We ran DFT-PBEsol on Zn substituting for Cu (next to 7 Al and 7 Cu) in Cu4Al3 [R-3] (12.5% Zn) and found that its electronic density of states near the Fermi level (within about 0.4 eV) is 0.276 states/eV per atom.
We ran r²SCAN+rVV10 on Hg_Zn (8-fold site) in Zn4CoSc5 [No. 123] (1 in 16) and found that its electronic density of states near the Fermi level (within about 0.4 eV) is 0.658 states/eV per atom, its spin polarisation of the electronic states near the Fermi level is 4.23 % and its largest atomic spin magnetic moment is 1.417 Bohr magnetons.
We ran DFT-r2SCAN on a neutral Cu vacancy (site 2 of 3) in Sr2Cu4SnGe3 [P-4m2] (30-atom cell) and found that its electronic density of states near the Fermi level (within about 0.4 eV) is 0.422 states/eV per atom.
When Zn_Sn (6-fold site) in Sn4PdIr2 [No. 166] (1 in 16) is calculated with optB88-vdW, the electronic density of states near the Fermi level (within about 0.4 eV) is 0.445 states/eV per atom.
We ran AM05 on barium cuprate [No. 152] and found that its electronic density of states near the Fermi level (within about 0.4 eV) is 0.571 states/eV per atom.
We ran rMS-RPBEl on C_i^{×} in ScCaSe2 [No. 129] (32-atom cell) and found that its electronic density of states near the Fermi level (within about 0.4 eV) is 0.299 states/eV per atom.
When Sr_Ba in Cu6Ba2P3 [No. 189] (1 in 6) is calculated with DFT-r2SCAN, the electronic density of states near the Fermi level (within about 0.4 eV) is 0.223 states/eV per atom.
We ran r²SCAN+SOC on Vac_Ag^{×} (16-fold site) in Ag6Pd7 [No. 166] (52-atom cell) and found that its electronic density of states near the Fermi level (within about 0.4 eV) is 0.580 states/eV per atom.
We ran DFT-PBEsol on Cu_Ir in IrCoSi4 [No. 123] (1 in 4) and found that its electronic density of states near the Fermi level (within about 0.4 eV) is 0.289 states/eV per atom.
When Ga_B in ruthenium diboride [No. 59] (12.5% Ga) is calculated with DFT-r2SCAN, the electronic density of states near the Fermi level (within about 0.4 eV) is 0.253 states/eV per atom.
We ran DFT-HSE06 on C_i^{×} in Ga6AuY [No. 123] (32-atom cell) and found that its electronic density of states near the Fermi level (within about 0.4 eV) is 0.278 states/eV per atom.
When Al3RhRu3Ti [No. 99] is calculated with HISS, the electronic density of states near the Fermi level (within about 0.4 eV) is 0.286 states/eV per atom.